Calculations on tetragonal Fe₃NiAs₂ (space group P4mm) with r²SCAN yield a calculated band gap of 0.00 eV.

Calculations on B1 LaBi with r2SCAN+rVV10 yield an E_form of -1.30 eV atom⁻¹. Experiment gives it a formation enthalpy of -53 kcal/mol (NaCl type).

Calculations on monoclinic CoMnFe₄O₈ (space group C2/m) with r2SCAN+U yield a calculated band gap of 0.63 eV.

With r²SCAN, we obtain for HoAgSe2 (space group R-3m) a mass per unit volume of 5.96 g cm⁻³ and an energy relative to the most stable decomposition products of 79 meV per atom. As measured, HoAgSe2 (tetragonal, AgYbS2 type, I41md) has a density of 7.42 g/cm³ (X-ray).

Calculations on ZrCl (space group R-3m) with GGA-PBE yield a net magnetic moment μ of 0.00 μB/atom.

With r2SCAN+rVV10, we obtain for cubic Cs₂AgMoCl₆ (space group Fm3̄m) a cell volume per atom of 27.3 Å³/atom.

Calculations on SrMn2SiP (space group P4/mmm) with GGA-PBE yield a maximum atomic magnetic moment μ_max of 1.65 μB, a magnetisation μ0M of 0.00 T, an unsigned degree of spin polarisation at EF of 0.0 % and a min(E_non-FM) − EFM of -10 meV per magnetic atom.

With GGA-PBE, we obtain for monoclinic K₃MoN₃ (space group C2/m) a net magnetic moment μ of 0.00 μB/atom.

With r²SCAN, we obtain for hexagonal Co₇Be₃B₈ (space group P6/mmm) a cell volume per atom of 7.6 Å³/atom.

With r²SCAN, we obtain for orthorhombic TiVN (space group Pnma) a mass per unit volume of 5.58 g cm⁻³, a cohesive energy of the solid of 6.00 eV atom⁻¹ and a Fermi-level density of states of 0.23 per eV per atom.

Calculations on zircon-type LuAsO₄ with GGA-PBE yield a mass per unit volume of 6.67 g cm⁻³, an energy relative to the most stable decomposition products of -158 meV per atom and a cohesive energy of the solid of 5.59 eV atom⁻¹.

Calculations on WRu2B (space group C2/m) with r²SCAN yield a B0 of 333 GPa.

Calculations on monoclinic LiLu₂NbO₆ (space group P2₁/c) with r²SCAN yield a net magnetic moment μ of 0.00 μB/atom.

With r²SCAN, we obtain for tetragonal CsTlCl₄ (space group I4₁/a) a mass per unit volume of 3.59 g cm⁻³, an energy relative to the most stable decomposition products of 22 meV per atom and a cohesive energy of the solid of 2.72 eV atom⁻¹.

With r²SCAN, we obtain for 4H hexagonal perovskite BaRhO₃ a mass per unit volume of 6.94 g cm⁻³, an energy relative to the most stable decomposition products of 15 meV per atom, a cohesive energy of the solid of 5.05 eV atom⁻¹ and a Fermi-level density of states of 0.49 per eV per atom.

With r2SCAN+rVV10, we obtain for cubic MnPd₂Bi (space group Fm3̄m) a calculated band gap of 0.00 eV.